First-principles data

| compound | space group | case | functional | remark | result |
|---|---|---|---|---|---|
| α-Al2O3 | - | Sc_Al center, lowest formation energy configuration for each q | HSE06 | the supercell may bias an open shell's anisotropy; not checked against measurements | lowest of the three principal elastic dipole components, charge +1, Fermi level pinned to the VBM (positive = lattice dilation) 13.0 eV; intermediate principal value of the elastic dipole tensor (positive = expansive) for charge state +1, Fermi level at the VBM 14.3 eV; maximum eigenvalue of the elastic dipole tensor P_ij for q = +1 and E_F = E_VBM (positive = expansive) 18.2 eV |
| ordered Hf0.5Zr0.5O2 | Pc | Y_Hf-Sr_Hf, chemically ordered alloy, most stable configuration at every charge state | DD-r2SCAN | the pair may not be bound; its two charges lie on unlike sites or axes; not checked against measurements | (1-/3-) defect level above the top of the valence band 1.77 eV; pressure coefficient of ε(-1/-3) − E_V 11 meV/GPa; pressure coefficient of the (-1/-3) transition level relative to the conduction band, as depth below the CBM 2 meV/GPa |
| bare Rh(111) surface | - | band of the antisymmetric N-H stretch of NH2 bonded to two Rh (2 modes per cell) at the reacting site after the step N2H4 → NH2* + NH2* (N2H4 dissociates at its N-N bond), 1.0 nm² supercell | PBEsol | not checked against measurements; the product may have lower forms | IR intensity per cell with the field normal to the surface 0.0 km/mol |
| gaseous GaF3 | - | name: gallium trifluoride | binary-encounter-Bethe (BEB) theory on G0W0 levels//ωB97X-D3(BJ) | not checked against measurements | E(σ_max) for electron-impact ionization 122 eV |
| bare W(100) surface | - | one impact of a neutral 25 eV He atom, perpendicular impact on a slab at 0 K, lateral offsets of 1.16 and 1.63 Å from two uppermost W atoms, depth positive below the highest host atom and negative above | r2SCAN molecular dynamics | one trajectory, not a mean | depth of the incident particle at 400 fs 3.47 Å |
| amorphous oxide of In and Ga in the atomic ratio 1:5 | - | Ga atom (with a share of the trapped electrons; neighbours O at 1.93, 1.96 and 2.00 Å; nearest metal Ga at 2.62 Å; 1.3 Å from the defect) at an O vacancy (charge 0; the missing O was bonded to 1 In and 2 Ga; nearest metals Ga at 1.3 Å, Ga at 1.4 Å, In at 2.6 Å, Ga at 3.3 Å and In at 3.7 Å) | r2SCAN | not checked against measurements; a learned potential made the glass; with the core hole its sign may differ | initial-state Ga 1s core-level binding energy shift relative to the Ga average in the defect-free film 0.21 eV; Ga 1s binding energy shift without final-state effects, relative to the same atom in the absence of the defect 0.20 eV |
| amorphous-phase In2O3 | - | O atom (bonded to 4 In; 2.78 Å from the defect) at an O vacancy holding one H (charge +1; as H on metal; the missing O was bonded to 4 In; nearest metals In at 2.3 Å, In at 2.4 Å, In at 2.5 Å, In at 2.5 Å and In at 3.0 Å) | HSE06 on r2SCAN geometries | such values missed their lab check; a learned potential made the glass | ¹⁷O quadrupole coupling C_Q (eQV_zz/h) 2.18 MHz |
| tetragonal (P42/nmc) Hf0.5Zr0.5O2 with Ba on 3.12% of the cation sites and compensating vacancies on 1.56% of the O sites | - | clamped to the polar phase's (001) plane at -1% biaxial strain, in its own lowest orientation, one quasi-random Zr16Hf15BaO63 cell | r2SCAN | the same calculation in r2SCAN+rVV10 missed its lab check; the tetragonal cell is distorted, and is tetragonal only on average | total energy relative to the ferroelectric orthorhombic (Pca2_1) film 54.1 meV per formula unit |
| orthorhombic molybdenum carbide Mo2C | Pbcn | Ge diffusion via vacancies, substituting for Mo, with an Mo vacancy partner, cell setting a < c < b | PBEsol on r2SCAN geometries | not checked against measurements | binding energy of the solute–vacancy pair (positive values mean binding) 1.03 eV |
| dissociation of adsorbed Ta(CH3)3Cl2 into Ta(CH3)3Cl* and Cl* on Si-terminated TaSi2(10-12) bearing 6.5 CH3 per nm² | - | 1.53 nm² surface supercell | harmonic transition-state theory on r2SCAN+rVV10//rev-vdW-DF2 | the same calculation in rev-vdW-DF2 missed its lab check on clean surfaces' barriers; the surface itself rearranges; the saddle has no imaginary mode on a rigid slab; the layer rearranges into a higher form than its reference, and a lower one may exist; may be too fast, as any rise to the separated fragments isn't counted | log10 of the forward rate constant in s⁻¹ at 200 °C -13.1; log10 of the forward rate constant in s⁻¹ at 300 °C -9.5; log10 of the forward rate constant in s⁻¹ at 400 °C -7.0 |
| hydrogen atom adsorbed on Al/Ir-terminated IrAl (110) at a CH3 precoverage of 8.8 per nm² | - | 1.02 nm² surface supercell | rev-vdW-DF2 | - | net adsorbate charge (Bader partitioning of the electron density) -0.29 e; ΔΦ_ads -0.07 eV; largest harmonic frequency of the adsorbed species 1925 1/cm |
| single WSe2 sheet | - | recoil ejection of Se from the surface, Se recoil at polar 50° from the outward normal, random open azimuth, Se outermost with 3 bonds to surface W atoms, 1.51 nm² slab cell, 0 K | RPBE on r2SCAN geometries | not checked against measurements | unrelaxed removal energy of neutral Se (all atoms fixed) 5.01 eV |
| RuO4* → RuO3* + O* on Ru(10-15) already carrying 14.8 × 10¹⁴ H adatoms/cm² | - | 1.35 nm² surface supercell | rev-vdW-DF2 | this method missed its lab check on clean surfaces' barriers; the layer has a lower arrangement that the search missed; further bonds break past the saddle | transition-state energy referenced to the vapor-phase reactant -4.22 eV; E_TS(covered) − E_TS(clean), both relative to the gas phase 2.24 eV |
| MgZnO2(Pmc21):Ga_Mg 12.5%, 2.6×10²¹ cm⁻³ | - | neutral dopants arranged periodically in an ordered alloy, fixed undoped r2SCAN cell, without spin-orbit interaction | LAK on r2SCAN geometries | the same calculation in HSE06 missed its lab check | calculated bandgap shift of the undoped host with the same number of added electrons and a uniform compensating background -0.029 eV; optical gap widening in a charged cell of the undoped host with as many extra electrons and a uniform positive background 1.556 eV; m*_opt (undoped host + jellium, same electron concentration) 0.595 m0; bare plasma energy of the jellium-doped host at the same electron density 2.48 eV |
| pristine Co(0001) | - | ordered monolayer of the alcohol C18H38O (R-OH → RO* + ½ H2, R = octadecyl), 5.44 molecules/nm², 2 per cell | rev-vdW-DF2 | not checked against measurements; uncertain by about 0.2 μB | adsorption-induced change in the spin magnetic moment of the ferromagnetic slab 0.0 μB per molecule |
| GaSb (space group F-43m) doped with 2.7×10²⁰ cm⁻³ O occupying 1.56% of the Sb sublattice | - | periodic neutral dopants, r2SCAN+rVV10 lattice of the undoped material, dopant site symmetry 3m, SOC not included | LAK on r2SCAN geometries | not checked against measurements; another form is close in energy, and other methods may prefer it; the conduction band edge is ill-defined | energy of the lowest split conduction-band-edge level in the doped crystal relative to the undoped edge -0.889 eV; Bloch spectral weight of the lowest-lying level of the split CB edge 18 %; ΔE_C on doping, 2nd-lowest sublevel of the split edge 0.048 eV; spectral weight of the second-lowest level of the split conduction band edge 56 %; energy change from undoped to doped crystal for the third-lowest sublevel of the conduction band minimum 0.101 eV; percentage spectral weight of the third-lowest split CBM level 7 % |